Crystal	Space group	Case	Functional	Remark	Result
BaLaCuTiO₆	P4/mmm	neutral O monovacancy (VO), at the O-rich extreme	r2SCAN+U	-	formation energy -0.04 eV
YNb₃O₉	P2₁	-	r²SCAN	-	shear modulus 78 GPa; Young's modulus 197 GPa
Ti5O	C2/c	(310) surface	r²SCAN	-	work function 3.34 eV
ordered Ta₀.₅Nb₀.₅Si₂	P6₄22	-	r²SCAN	-	formation energy -0.50 eV per atom
Ba₆Ti₄Nb₄O₁₉	Amm2	-	r²SCAN	-	volume 13.7 Å³ per atom
Al₅CO₄N	P3	-	HSE	-	theoretical least direct gap 5.08 eV
NbNi2Te3	P21/m	-	HSE	-	theoretical band gap 0.00 eV
Ni₉O₁₀	P-1	-	r2SCAN+U	-	magnetic moment 0.00 μB per atom
K₃GdSc₂O₆	C2/m	-	PBEsol, at the ground state's structure	-	estimated depth of Ce³⁺'s 5d level below the conduction band 0.38 eV
Hg11RuTe4S8	P1	-	r2SCAN+rVV10	-	density 7.67 g/cm³; energy above competing phases 150 meV/atom; cohesive energy 2.18 eV/atom; states at Fermi level 0.05 per eV per atom
Y2AlN3	C2/c	-	HSE	-	theoretical least direct gap 2.90 eV; theoretical band gap with spin-orbit coupling 2.67 eV
SmTiO₂N	Pmn2₁	-	HSE	4f levels left out	theoretical band gap 2.70 eV
Cs₆ZrTeF₈	Fm-3m	-	HSE	-	theoretical band gap 2.63 eV
Hf₃O₃N₂	Cmc2₁	-	an optimally tuned hybrid (PBE-based)	-	tuned share of exact exchange at short range 21.1 %; spread of the Wannier function that it's tuned on 1.71 Å²
pyrite-type CdSe₂	-	-	HSE	-	theoretical band gap 1.50 eV
Be₅Si₃P₆Te₂	I-43m	-	HSE	-	theoretical band gap 1.71 eV
BiZr₃₁O₆₄	Amm2	-	r²SCAN	-	magnetic moment 0.00 μB per atom
Ba₂Nd₂Cd₂H	P-4m2	-	r2SCAN+rVV10	-	elongation of the equilibrium shape 1; flatness of the equilibrium shape 1.8; share of the equilibrium shape on its main form of face 44 %; mean surface energy of the equilibrium shape 0.58 J/m²; formation energy of a 5 nm particle -0.196 eV per atom; sphericity of the equilibrium shape 0.85
Li2NiO3	Fddd	-	r2SCAN+U	-	bulk modulus 134 GPa
CaWN₂	P6₃/mmc	-	QSGW	-	theoretical band gap 0.81 eV
BaPbS2	Amm2	carriers: holes	HSE06 with spin-orbit coupling where it matters, at 300 K	-	density-of-states mass of the holes in HSE06 0.80 mₑ
(0 0 1) Ca₂Ag₂Bi₂Ge₂(OH)₂Se₇ surface	P2₁/m	-	r2SCAN+rVV10	-	ionization energy 1.42 eV
RbNa₂Li₉Si₁₂O₃₀	C2/m	face: (0 1 1)	r2SCAN+rVV10	-	share of the equilibrium shape on its main form of face 64 %
CuGeSbTe	P-42₁m	-	r2SCAN+rVV10	-	bulk modulus 58 GPa